Crystal	Symmetry	System	Functional	Remark	Result
an extra Sn atom in amorphous SiBCN with 8% H	-	charge +2, Fermi level at mid-gap, mean over cells' lowest sites	DD-PBE0 on r2SCAN geometries	not checked against measurements; the glass is a bond-switching model; the guest binds to a flaw of the glass in some cells; the glass settled further in some cells	insertion energy relative to an isolated Sn atom -1.63 eV
fluorinated monoclinic ZrO2(-111) surface at a F coverage of 18.0 nm⁻²	-	reaction Zr* + 4 F* + 3 SiBr4(g) → Zr vacancy + ZrFBr3(g) + 3 SiFBr3(g) at a top Zr atom (originally bonded to 6 F; already out on the surface, 6.4 Å from its lattice site), with surface reconstruction, 1.33 nm² surface cell	HSE06-D3(BJ)//r2SCAN+rVV10	r2SCAN+rVV10 missed its lab check on which materials etch; the surface has many rebuilt forms, and lower ones may exist; the surface is metastable, as it has a lower form	overall reaction energy, normalized per atom removed 1.58 eV
bare (0001)-oriented ruthenium surface	-	C atom (in CH3; bonded to 3 H, and to 3 Ru of the surface) of reacted Pt(MeCp)Me3 (split into C2H6Pt (on Ru), C6H7 (on Ru) and CH3 (on Ru)), adsorbate coverage of 0.99 per nm²	PBEsol ΔSCF on r2SCAN+rVV10 geometries	not checked against measurements; other products may be lower	C 1s XPS chemical shift vs. C bonded to 3 H and Pt in gas-phase (MeCp)PtMe3 (adsorbate-free surface work function added) 0.12 eV
H atom transfer from adsorbed CH3CH(CH3)NH to the Al-terminated NiAl(100) surface, leaving CH3CH(CH3)N*	-	-	harmonic transition-state theory on r2SCAN+rVV10//rev-vdW-DF2	the same calculation in rev-vdW-DF2 missed its lab check on barriers	base-10 logarithm of the forward reaction rate constant in s⁻¹ at 200 °C 1.3; base-10 logarithm of the forward reaction rate constant in s⁻¹ at 300 °C 3.4; base-10 logarithm of the forward reaction rate constant in s⁻¹ at 400 °C 4.9; log10(k_rev/s⁻¹) at 300 °C, per site at unit coverages 4.7
Zn2SnO4	P4122	Li on Zn's site, on the 4a site with 6 O neighbours at a mean 2.12 Å	DD-RSH-CAM	this method missed its lab check on levels	zero-phonon line energy E_ZPL for capture of an electron by the defect with charge 0 2.86 eV; Franck-Condon shift dFC for capture of an electron by a center of charge 0 1.46 eV; average phonon energy for electron capture in charge state 0 49 meV; lower bound on the electron–phonon coupling strength (Huang–Rhys S) for electron capture at defect charge 0 29.7; configuration-coordinate crossing-point barrier for electron capture by the 0 charge state 0.34 eV; emission peak energy for radiative electron capture in charge state 0 1.40 eV
monoclinic HfO2	P21/c	C on O's site next to La on Hf's site, on the O site with 4 Hf neighbours at a mean 2.20 Å, net spin 0 μB at charge -1 and 1 μB at charge -2, in a metastable form at charge -2	DD-r2SCAN	a lower electronic state was found; other motions may carry the capture; the host also self-traps holes; from an extrapolated curve; such barriers missed their lab check, and real ones can be far lower	hole capture barrier from Marcus theory (initial charge state -2) 0.31 eV
bare (111)-oriented platinum surface	-	ordered monolayer of the sulfonic acid C8H18O3S (R-SO3H → RSO3* + ½ H2, R = octyl), 5 molecules/nm², 1 per cell	optB88-vdW on rev-vdW-DF2 geometries	not checked against measurements; includes a rearrangement of the surface	energy of reaction per attached molecule starting from the unfunctionalised substrate and the gas (negative if downhill) -1.41 eV
amorphous indium-gallium oxide (2:1 In:Ga)	-	In atom (bonded to 6 O at 2.08 to 2.56 Å), defect-free quenched configuration #3	LAK on r2SCAN geometries	such values missed their lab check, which had only other elements; a learned potential made the glass	QCC C_Q for In-115 -181 MHz
α-cristobalite SiO2(101) with 4.9 single silanols per nm²	-	band of the O-H stretch of weakly hydrogen-bonded OH bonded to Si (one mode per cell) at the reacting site after the step O-Mo(NMe2)3* → O-MoH(NMe2)2* + MeN=CH2 (earlier: Mo(NMe2)4 binds at O-H and loses NMe2 as HNMe2), 1.6 nm² cell	r2SCAN+rVV10	such values missed their lab check in r2SCAN+rVV10; the product may have lower forms; rough for a hydrogen-bonded group	anharmonic wavenumber ν̃_anh (Morse approximation) 2988 cm⁻¹
a free-standing (101) film of 3 cation layers cut from rutile (P42/mnm) SnO2	-	bare	r2SCAN+rVV10	not checked against measurements	mean surface M–(μ_2-O) bond distance 1.99 angstrom; Bader partial charge averaged over surface oxygen atoms bridging 2 cations -1.20 e; mean surface M–(μ_3-O) bond distance 2.13 angstrom; Bader partial charge averaged over surface oxygen atoms bridging 3 cations -1.26 e
monoclinic ZrO2	-	F_O-Ti_Zr complex, charge +1, on the O site with 3 Zr at 2.05 to 2.16 Å, atom: O with 1 Ti at 1.88 Å and 2 Zr at 2.17 to 2.21 Å, 1.9 Å from the defect	r2SCAN ΔSCF	such values missed their lab check	O 1s core-level shift relative to the same site in the perfect crystal 0.33 eV; O 1s core-level shift with respect to the site-averaged pristine bulk value 0.11 eV; initial-state term of ΔEB(O 1s) (defective minus perfect crystal, same site) 0.58 eV; core-hole screening component of the oxygen 1s XPS chemical shift vs. the same crystallographic site in the defect-free crystal -0.25 eV
third transition state in the aqueous cleavage of the Si-N bond of Si(NHSiH3)(NH2)2-NHSiH3 (a cluster model of silicon nitride) by HF2⁻ with NH4⁺	-	3 further explicit waters, etchant at 1 mol/L, its parts already together, associative path; at this point: Si-F forms	ωB97M-V/SMD//B3LYP-D4	-	Si(central)–N(leaving) Wiberg index 0.73; IAO atomic charge at the Si centre 1.77 e; partial charge on the leaving nitrogen from intrinsic atomic orbital analysis -1.20 e; forming-bond Si–F Wiberg index 0.11
a shorted capacitor of polar (Pca21) Hf0.5Zr0.5O2 (001) between Ta-ended TaN(111) electrodes	-	8 cation planes thick, ordered alloy, rock-salt TaN strained to fit the film, abrupt single-domain model, polarization counted from cubic fluorite, with 1/2 O added and 1/2 H added for each outermost cation at its top interface, polarized toward the top interface, planes counted from the interface that the polarization points away from	r2SCAN+rVV10	not checked against measurements; an electrode reconstructed	plane-resolved DOS at E = EF in cation plane no. 1 0.34 per eV per cation; plane-resolved DOS at E = EF in cation plane no. 2 0.016 per eV per cation; plane-resolved DOS at E = EF in cation plane no. 3 0.0016 per eV per cation; plane-resolved DOS at E = EF in cation plane no. 4 0.00015 per eV per cation; plane-resolved DOS at E = EF in cation plane no. 5 4.7e-05 per eV per cation; plane-resolved DOS at E = EF in cation plane no. 6 0.00036 per eV per cation
bare (110)-oriented tungsten surface	-	C atom (in C12H30MoN4; bonded to N and 3 C; one of 2 alike) of reacted Mo(NtBu)2(NMe2)2 (split into C10H24MoN3 (on W) and C2H6N (on W)), adsorbate coverage of 0.67 per nm²	r2SCAN ΔSCF on r2SCAN+rVV10 geometries	its lab check passed, but had no case like this; other products may be lower	C 1s binding energy (referenced to the Fermi level, calibrated to one measured line) 285.85 eV
amorphous In-Zn oxide (In:Zn = 2:1)	-	Zn atom (bonded to 4 O; to 5 O without the defect; 3.30 Å from the defect) at interstitial H (charge -1; as H on metal; nearest metals In at 1.9 Å, In at 2.0 Å, In at 2.2 Å, In at 3.0 Å and Zn at 3.3 Å)	r2SCAN	such values missed their lab check; a learned potential made the glass; usually not the lowest form at this charge; includes a lasting rearrangement of the glass	C_Q(⁶⁷Zn) 18.2 MHz; asymmetry parameter of the nuclear quadrupole interaction 0.39
Si dangling bond backed by two Si and one Ge near the SiO2/Si0.5Ge0.5(001) interface, with the Si0.5Ge0.5 strained to Si	-	0.8 Å into the Si0.5Ge0.5 from interface 2, total charge 0, reaction: Si-H + NH3 → Si-NH2 + H2	RPBE + transition-state theory with a kT/h prefactor	one path at one site in one model; may include a change elsewhere in the stack; not checked against measurements	log10 of the ZPE-corrected forward rate constant in s⁻¹ at 125 °C 3.1; log10 of the ZPE-corrected forward rate constant in s⁻¹ at 400 °C 7.3; log10 of the ZPE-corrected reverse rate constant in s⁻¹ at 125 °C 0.9; log10 of the ZPE-corrected reverse rate constant in s⁻¹ at 400 °C 6.1
amorphous In-Zn oxide (In:Zn = 1:2)	-	O atom (bonded to 2 In and 2 Zn; 2.98 Å from the defect) at interstitial H (charge -1; as H on metal; nearest metals Zn at 1.6 Å, In at 1.8 Å, Zn at 2.4 Å, Zn at 2.9 Å and Zn at 3.1 Å)	r2SCAN	such values missed their lab check; a learned potential made the glass; usually not the lowest form at this charge	C_Q(¹⁷O) 2.55 MHz; asymmetry parameter of the nuclear quadrupole interaction 0.23
bare Ir(111)	-	band of the symmetric Si-C stretch of CH3 bonded to Si (one mode per cell) at the reacting site before the step Cl* + SiMe3* → SiMe3Cl (earlier: SiMe3Cl dissociates at its bond to Cl), 1.0 nm² cell	r2SCAN+rVV10	not checked against measurements	IR intensity per cell with the field normal to the surface 9.3 km/mol
gaseous F3NO	-	name: trifluoramine oxide	binary-encounter-Bethe (BEB) theory on Hartree-Fock orbitals with an ωB97M-V threshold	this method missed its lab check	maximum total electron-impact ionization cross section 5.54 Å²
wurtzite AlN	P63mc	Si on Al's site next to a vacancy of Al, net spin 1 μB at charge -1 and 0 μB at charge -2, in a metastable form at charge -1	HSE06	such values missed their lab check	Franck–Condon relaxation energy in charge state -1 after a vertical transition from charge state -2 0.69 eV; Huang-Rhys parameter for charge state -1, from the relaxed geometry of charge state -2 11; effective phonon energy ħΩ in charge state -1, along the -1/-2 configuration coordinate 52 meV; Franck–Condon relaxation energy in charge state -2 after a vertical transition from charge state -1 0.84 eV; Huang-Rhys parameter for charge state -2, from the relaxed geometry of charge state -1 13; effective phonon energy ħΩ in charge state -2, along the -1/-2 configuration coordinate 56 meV
shorted ZnO thin-film capacitor (wurtzite structure, (0001) orientation) with MoN(0001) electrodes terminated by molybdenum	-	8 cation planes thick, NiAs-type MoN strained to fit the film, single domain	r2SCAN+rVV10	not checked against measurements; an interface reacted; a band edge is near the Fermi level in r2SCAN+rVV10, so carriers may spill into the film	internal electric field along the film normal (positive along the polarization) -1.2 MV/cm
tungsten diffusion along the CSL heterointerface of Rh(111) and Ta-terminated TaN(0001) in the WC structure	-	16:13 coincidence cell, rotation angle 13.9°, TaN strained by 1.5% and 1.5%	RPBE	the same calculation in r2SCAN missed its lab check; an idealized interface; metastable, as the host can rebuild around the defect	migration energy of the substitutional tungsten–rhodium vacancy complex along [-101] 2.17 eV; migration energy of the substitutional tungsten–rhodium vacancy complex along [1-21] 2.17 eV
beta-Ga2O3	-	Ca_Ga-Zr_Ga complex, charge +1, spin 1/2, on the Ga site with 6 O at a mean 2.00 Å and the Ga site with 6 O at a mean 2.00 Å, about C1 symmetry, nucleus: Ga with 6 O at 1.93 to 2.07 Å, 2.07 Å from the atom with the most spin	r2SCAN on HSE06 geometries	the isotropic part lacks core polarization; in a test radical the isotropic part was over 25% off the all-electron value	isotropic hyperfine parameter a(⁶⁹Ga) -43.6 MHz; axial hyperfine coupling constant b of ⁶⁹Ga (with A∥ = a + 2b) -0.63 MHz
α-Al2O3	R-3c	N on O's site next to Zn on Al's site, charge +1, spin 1/2, about C1 symmetry, nucleus: O with 1 N at 1.42 Å, 1 Zn at 1.97 Å and 2 Al at 1.99 to 2.16 Å, 1.42 Å from the atom with the most spin	HSE06	this charge is never the stable one	¹⁷O Fermi contact term -14.3 MHz; anisotropic ¹⁷O hyperfine coupling constant b (A∥ = a + 2b) -23.3 MHz; e²qQ/h for ¹⁷O -12.5 MHz; nuclear quadrupole coupling asymmetry η 0.50; Voronoi atomic spin population ρ 0.114 electrons; integrated s spin density inside the atomic PAW sphere 0.002 electrons
clean Cu2O(111) surface	-	Si atom (in SiH3; bonded to 3 H, and to O and 2 Cu of the surface) of reacted Si2H6 (split into SiH3 (on Cu and O) and SiH3 (on Cu)), adsorbate coverage of 0.81 per nm²	HSE06 ΔSCF on r2SCAN+rVV10 geometries	its lab check passed, but had no case like this; another termination may be more stable; the surface is metastable, as it has a lower form; includes a rearrangement of the slab; other products may be lower	Si 2p3/2 binding energy (referenced to the vacuum level of the adsorbate-free surface, calibrated to one measured line) 106.90 eV
ordered In0.25Al0.75P	P-43m	point defect Au_In, chemically ordered alloy	r2SCAN with HSE06 band edges	-	zero-phonon line energy E_ZPL for capture of an electron by the defect with charge 0 1.37 eV; Franck-Condon shift dFC for capture of an electron by a center of charge 0 0.18 eV; average phonon energy for electron capture in charge state 0 38 meV; lower bound on the electron–phonon coupling strength (Huang–Rhys S) for electron capture at defect charge 0 4.7; configuration-coordinate crossing-point barrier for electron capture by the 0 charge state 1.95 eV; emission linewidth at 300 K for electron capture by the 0 charge state 0.25 eV
clean MgO(100) surface	-	W atom (in F5W; bonded to 5 F, and to 2 O of the surface) of the adsorbed product of the step WF6 → WF5* + F*, adsorbate coverage of 0.71 per nm²	PBEsol ΔSCF on r2SCAN+rVV10 geometries	not checked against measurements; the product may have lower forms; less sure, as electrons probably drifted into a level that the hole pulls down; less sure for a transition metal in a compound	W 4f7/2 binding energy shift relative to W bonded to 6 F in gas-phase WF6 -4.72 eV
V_O near the HfO2/GaAs(110) interface	-	distance into GaAs from interface 1 of 0.0 Å, interface 1 being the upper (110) face of GaAs against HfO2, neighbours 1 Ga + 1 Hf	TASK	one site in one model; shallow levels aren't counted	stable defect charge at EF − EV = 0, with EV that of GaAs 0.00 e; q (EF at GaAs CBM) -2 e
rutile GeO2	P42/mnm	Ru on Ge's site, charge +1, spin 3/2, about D2h symmetry, nucleus: Ge with 6 O at 1.85 to 1.91 Å, 2.93 Å from the atom with the most spin, mean of 2 alike	DD-PBE0 on HSE06 geometries	-	⁷³Ge quadrupolar coupling constant 13.7 MHz; Voronoi atomic spin population ρ 0.011 electrons
amorphous indium-gallium oxide (3:1 In:Ga)	-	O atom (bonded to 4 In at 2.11 to 2.31 Å), defect-free quenched configuration #5	LAK on r2SCAN geometries	such values missed their lab check; a learned potential made the glass	C_Q(¹⁷O) -2.14 MHz
L1₂ Al3Sc Σ3 (112)[1-10] symmetric tilt grain boundary with Mn replacing Al	-	solute concentration per unit boundary area: 0.61 nm⁻²	PBEsol + Landauer transport	the same calculation in r2SCAN missed its lab check on pure metals' clean boundaries; what a magnetic solute adds depends strongly on the functional; may not be converged	additional specific resistance due to the solute 0.080 fΩ m²; specific resistance 1.82 fΩ m²; mean electron reflection probability 50.6 %; Landauer conductance divided by cross-sectional area 0.2787 ×10¹⁵ S/m²
HfO2 in the polar orthorhombic Pca2_1 structure with Ca replacing 3.12% of the cations and O vacancies on 1.56% (compensating) and 3.12% (uncompensated) of the O sites	-	zero pressure, one Hf31CaO61 SQS	r2SCAN	not checked against measurements	calculated Eg (counting any defect levels) 1.76 eV